Calculations on an ordered monolayer of the aminosilane C12H29NSi (O-H* + R-SiMe2(NMe2) → O-SiMe2R* + HNMe2, R = octyl) on hydroxylated α-Al2O3(1-102), with 4.1 terminal OH and 4.1 bridging OH per nm² (2.05 molecules per nm², 1 per cell) with rev-vdW-DF2 (remark: this kind of calculation missed its lab check; such tilts were far too large) yield a cant angle of the chains from the surface normal of 67 deg.